* Rb<sub>2</sub>NaCrCl<sub>6</sub> [#225]: GGA-PBEsol maximum spin magnetic moment on a single atom 2.808 μ_B
* Rb<sub>4</sub>K<sub>8</sub>Tl<sub>4</sub>SeCl<sub>15</sub> [#8]: r2SCAN meta-GGA maximum spin magnetic moment on a single atom 0.536 μ_B